{"compound": "GaMnRuTi", "space_group": "No. 216", "system": "double counting: fixed, bands: pbesol, kelvin: 600", "method": "PBEsol+DMFT at 600 K with a fixed double counting", "relative DMFT spectral weight of the magnetic ions at the poorer gap edge (taken as 0 for no gap or a gap set by a wide band) [%]": 0.00}
{"compound": "B3CoFe4", "space_group": "No. 140", "method": "r²SCAN", "elastic shear modulus [GPa]": 136, "elastic modulus [GPa]": 339}
{"compound": "Hf4PtSi5", "space_group": "No. 59", "method": "r²SCAN", "mean atomic volume [Å³/atom]": 16}
{"compound": "Al3Hf2Os5", "space_group": "No. 166", "system": "spin polarization neglected", "method": "r²SCAN", "elastic shear modulus [GPa]": 111, "elastic modulus [GPa]": 288}
{"compound": "Zn3InAlN4", "space_group": "Pna21", "method": "r²SCAN", "E_form [eV per atom]": -0.4}
{"compound": "Na2V6O15", "space_group": "P21/m", "method": "r2SCAN+U", "mass per unit volume [g/cm3]": 3.64, "decomposition energy (negative if stable) [meV per atom]": 15, "DOS at EF [per eV per atom]": 0.13}
{"compound": "Co2NiSi", "space_group": "No. 119", "method": "r²SCAN", "total magnetic moment per atom [μ_B/atom]": 0.7}
{"compound": "CrO7RuSb", "space_group": "No. 20", "method": "r2SCAN+U+rVV10", "E_form [eV per atom]": -1.5}
{"compound": "Ag4Se", "space_group": "No. 31", "method": "r2SCAN+rVV10", "mean atomic volume [Å³/atom]": 18}
{"compound": "AgMg3Sb3", "space_group": "No. 156", "method": "r2SCAN+rVV10", "mean atomic volume [Å³/atom]": 25}
{"compound": "CrMo2V", "space_group": "No. 166", "method": "r²SCAN", "E_form [eV per atom]": 0.0}
{"compound": "B3H16P3Si3", "space_group": "No. 24", "method": "DD-r2SCANH", "calculated band gap [eV]": 8.9}
{"compound": "BiCoMn2O6", "space_group": "No. 26", "method": "r2SCAN+U+rVV10", "remark": "the magnetic order is undecided", "total magnetic moment per atom [μ_B/atom]": 0.0}
{"compound": "HfSe", "space_group": "P63/mmc", "system": "start: HSE06", "method": "G0W0 from HSE06 with spin-orbit coupling", "classification margin from one-shot GW [eV]": 0.45, "signed inversion gap at the G0W0 level (negative when bands are inverted) [eV]": -0.47, "lasting inversion energy from one-shot GW [eV]": 0.00}
{"compound": "As2BaO5Pt", "space_group": "No. 62", "method": "r²SCAN", "mass per unit volume [g/cm3]": 6.04, "cohesive energy Ec [eV per atom]": 4.81}
{"compound": "Ni7Sn7Ta6(3-1-21)", "space_group": "No. 146", "system": "spin polarization neglected", "method": "r²SCAN", "surface energy per unit area [J/m^2]": 2.0}
{"compound": "Ga2Ge7", "space_group": "No. 157", "method": "r²SCAN", "mass per unit volume [g/cm3]": 5.19, "decomposition energy (negative if stable) [meV per atom]": 66, "cohesive energy Ec [eV per atom]": 3.58, "DOS at EF [per eV per atom]": 0.37}
{"compound": "ZnNiGeO4", "space_group": "P4122", "method": "r2SCAN+U", "mass per unit volume [g/cm3]": 6.09}
{"compound": "Mn3P2", "space_group": "No. 155", "method": "r2SCAN, by a search for non-collinear orders", "M_tot (noncollinear) [μB per formula unit]": 0.00}
{"compound": "inverse perovskite AuORb3", "method": "r²SCAN", "mass per unit volume [g/cm3]": 4.66, "decomposition energy (negative if stable) [meV per atom]": 20, "cohesive energy Ec [eV per atom]": 2.45}
{"compound": "Bi2CaSe3Te", "space_group": "No. 10", "method": "r²SCAN", "mean atomic volume [Å³/atom]": 31}
{"compound": "N2NbSc", "space_group": "No. 194", "system": "spin polarization neglected", "method": "r²SCAN", "E_form [eV per atom]": -1.9}
{"compound": "Rh2MnSi", "space_group": "Fm-3m", "system": "(210) surface", "method": "r²SCAN", "surface energy per unit area [J/m^2]": 2.0}
{"compound": "As4Ba2CdFe3", "space_group": "No. 129", "method": "anisotropic Eliashberg theory in PBEsol", "Tc obtained by solving the anisotropic Eliashberg equations [K]": 0.0}
{"compound": "AlInNbTe5", "space_group": "No. 14", "method": "r2SCAN+rVV10", "mean atomic volume [Å³/atom]": 32}
{"compound": "MnSn2Ti6", "space_group": "No. 189", "method": "r²SCAN", "maximum on-site magnetic moment [Bohr magnetons]": 1.19, "saturation magnetisation μ_0M_s [T]": 0.00, "magnitude of the spin polarisation P at the Fermi energy [%]": 0.00, "magnetic energy difference ΔE = E_other − EFM (lowest-energy other order) [meV per magnetic atom]": -18}
{"compound": "Au2O5PtZr", "space_group": "No. 6", "method": "r²SCAN", "total magnetic moment per atom [μ_B/atom]": 0.0}
{"compound": "AlC2NaO6", "space_group": "No. 148", "method": "G0W0 from r2SCAN", "calculated Eg,dir − Eg (G0W0, no excitonic effects) [eV]": 0.58}
{"compound": "Ca2PbSe3SnTe", "space_group": "No. 160", "method": "r2SCAN+rVV10", "mean atomic volume [Å³/atom]": 28}
{"compound": "CoIr2S4", "space_group": "No. 227", "method": "r²SCAN", "maximum on-site magnetic moment [Bohr magnetons]": 2.19, "saturation magnetisation μ_0M_s [T]": 0.00, "magnetic energy difference ΔE = E_other − EFM (lowest-energy other order) [meV per magnetic atom]": -69}
{"compound": "CuO2Sr", "space_group": "No. 191", "method": "r²SCAN", "remark": "the magnetic order is undecided", "total magnetic moment per atom [μ_B/atom]": 0.1}
{"compound": "BiF3Sc2", "space_group": "No. 107", "method": "r2SCAN+rVV10", "E_form [eV per atom]": -3.1}